Compound  Case  Functional  Remark  Infrared intensity per cell for polarization perpendicular to the surface [km/mol]
(101) surface of α-cristobalite SiO₂ with 4.9 Q³ silanols/nm²  band of the bend of OH bonded to Si (mixed with the Si-O stretch of OH bonded to Si; motion of the slab's own bonds; the lower in wavenumber of 2 such; one mode per cell) at the reacting site after the step O-HfBr3* + H2O → O-HfBr2(OH)* + HBr (earlier: HfBr4 binds at O-H and loses Br as HBr), slab model with a cell area of 1.6 nm²  rev-vdW-DF2  not checked against measurements; the product may have lower forms  19
NH₂/H-terminated Si(100)-(2×1) (one of each per dimer, all NH₂ on the same side of the dimer row)  band of the Si-N stretch of NH bonded to Mo and Si (mixed with the Mo-N stretch of NH bonded to Mo and Si; the lower in wavenumber of 2 such; one mode per cell) at the reacting site after the step N-H* + MoO2Cl2 → N-MoO2Cl* + HCl, slab model with a cell area of 1.2 nm²  rev-vdW-DF2  not checked against measurements; the product may have lower forms  0.2